Crystal & Space group & Case & Theory & Average volume per atom [A^3/atom] \\
\hline
ordered Mg$_{0.25}$Zn$_{0.75}$O & Pm & at 6 GPa & PBE+D3(BJ) & 11.7 \\